{"formula": "zincblende CdTe", "sg": "F-43m", "case": "complex of Ag substituting for Cd and In substituting for Cd, charge 0, atom: Te with 1 In at 2.80 Å, 1 Ag at 2.82 Å and 2 Cd at 2.85 to 2.86 Å, 2.8 Å from the defect", "xc": "HSE06 ΔSCF on r2SCAN geometries", "remark": "such values missed their lab check, which had only other elements", "Te 3d core-level shift relative to the perfect crystal [eV]": 0.13}
{"formula": "c-Si", "case": "complex of a substitutional Pt dopant and a substitutional Te dopant, charge +2, atom: Te with 3 Si at 2.57 to 2.59 Å and 1 Pt at 2.59 Å, part of the defect", "xc": "HSE06 ΔSCF on r2SCAN geometries", "remark": "such values missed their lab check, which had only other elements; one k-point can split like atoms by about 0.3 eV", "Te 3d XPS chemical shift vs. Te on the Si site (q = +2) [eV]": -0.52}